DFT results

PBEsol gives YBa2Cu3O7 (Pmmm) (+1% uniaxial strain along [100]) (remark: doubtful) a density of states within about 0.4 eV of the Fermi energy of 0.384 states/eV per atom and an E_strained − E_unstrained of 0.374 meV atom⁻¹.